tetragonal ordered ScTe0.5Se1.5 in P-4m2, no. 115; SevenNet-0 (machine-learned potential); V/N: 22.6 Å^3/atom
rhombohedral YAl3O6 (yttrium aluminum oxide) in R3, no. 146; PET-OMAD-S (machine-learned potential); V/N: 9.6 Å^3/atom
tetragonal GeMgNa2Se4 in I-4, no. 82, at 1 GPa; HSE06; V/N: 26.6 Å^3/atom
rhombohedral BaSr2V2O8 (barium strontium vanadium oxide) in R3m, no. 160; PET-MAD-S 1.6 (machine-learned potential); V/N: 14.7 Å^3/atom